With r2SCAN+rVV10, we obtain for a Td-MoTe2 contact to 1L α-In2Se3 (tetrahedral In down) a unrelaxed work of separation of 0.247 J/m², a spacing of 3.35 Å, a work function of the contact of 4.71 eV and a change of vacuum level on adding the sheet of 1.38 eV.
Calculations on TiSi2 on InAs(001) with r2SCAN yield an interface energy of 1.09 J/m².
With r2SCAN+rVV10 with HSE06 band edges, we obtain for a GaSb(110)/RbI(100) junction, fit 2 a valence offset (film less substrate) of 2.03 eV and a conduction offset (film less substrate) of -1.96 eV.
Calculations on Pt3Te4(0001)/AlN(0001)A, fit 2 with r2SCAN+rVV10 with HSE06 band edges (remark: this method failed a lab check: a barrier's change between two metals on one substrate) yield an electron barrier of 2.41 eV and a hole barrier of 3.24 eV.
With r2SCAN+rVV10, we obtain for AgCl(100) covered by KF(100) a work of separation of 0.498 J/m², a shortest distance across of 2.64 Å and an interface dipole of -2.33 eV.
Calculations on V2AlC(10-10)/AlN(10-10) with r2SCAN+rVV10 with HSE06 band edges (remark: this method failed a lab check: a barrier's change between two metals on one substrate) yield an electron barrier of 2.71 eV and a hole barrier of 2.93 eV.
Calculations on monolayer Sb2Te3 on PdTe2 with r2SCAN+rVV10 yield a unrelaxed work of separation of 0.309 J/m², a spacing of 3.25 Å, a work function of the contact of 4.80 eV and a change of vacuum level on adding the sheet of -0.250 eV.
Calculations on an Al4C3(0001)/Mg2Sn(111) junction with r2SCAN+rVV10 with HSE06 band edges yield a valence offset (film less substrate) of -1.04 eV and a conduction offset (film less substrate) of 1.06 eV.
Calculations on P4/mmm MnIr(112) on F-43m GaP(110) with r2SCAN+rVV10 yield a shortest distance across of 2.22 Å and an interface dipole of -0.614 eV.
With HSE06 with spin–orbit coupling, we obtain for Zn0.5Cd0.5S/In0.375Al0.625P on GaAs(110) a hole barrier from the first layer into the second of -0.773 eV, a calculated first layer's gap of 2.54 eV and a calculated second layer's gap of 2.19 eV.
With r2SCAN, we obtain for MnTi3N4 in Pm-3m a volume of 9.4 Å³ per atom.
Calculations on rhombohedral Ga2O3(0001) covered by hexagonal CdS(0001)A with r2SCAN+rVV10 yield a work of separation of 1.09 J/m², a shortest distance across of 2.32 Å and an interface dipole of -0.202 eV.
Calculations on Ir2Si on SiGe(110) with r2SCAN yield an interface energy of -0.0330 J/m².
With HSE06 with spin–orbit coupling, we obtain for InP/Zn0.5Cd0.5Se on a (110) InP substrate (remark: this method failed a lab check: barrier for electrons) an electron barrier from the first layer into the second of -0.0670 eV.
Calculations on Fm-3m Pb(110) on P21/c HfO2(10-1) with r2SCAN+rVV10 (remark: this method failed a lab check: work of separation) yield a work of separation of 0.672 J/m².
Calculations on ScSb(100)/Zn2SnO4(010) [spinel (110)] with r2SCAN+rVV10 with HSE06 band edges (remark: this method failed a lab check: a barrier's change between two metals on one substrate) yield an electron barrier of -0.0667 eV and a hole barrier of 2.88 eV.
With HSE06, without spin-orbit coupling, we obtain for BeZn2P2 in P4_2/nmc, #137 (light: sun, lifetime: 1, gap: HSE06, bands: semilocal) a calculated band gap in the cell of 1.52 eV.
Calculations on MgZr3N in Pm-3m, #221 with r2SCAN yield a bulk modulus of 133 GPa.
Calculations on Ge2ON2(010) covered by BeO(10-10) with r2SCAN+rVV10 yield a work of separation of 1.35 J/m², a shortest distance across of 1.74 Å and an interface dipole of -0.934 eV.
With r2SCAN+rVV10, we obtain for Be(0001) covered by IrO2(100) a work of separation of 6.18 J/m², a shortest distance across of 1.52 Å and a contact potential of 0.693 eV.
Calculations on WTe3O12 in R-3, #148 with r2SCAN yield an electronic permittivity by r2SCAN of 4.85.
With r2SCAN, we obtain for V on ZnS(110) an interface energy of 0.101 J/m².
With r2SCAN+rVV10 with HSE06 band edges, we obtain for monolayer MoTeSe stacked on monolayer ZrS2 an electron barrier from the lower sheet into the upper of 0.748 eV.
With r2SCAN+rVV10, we obtain for SrAu2O4(100) covered by 4H SiC(10-10) a work of separation of 4.21 J/m², a shortest distance across of 1.35 Å and an interface dipole of -0.0323 eV.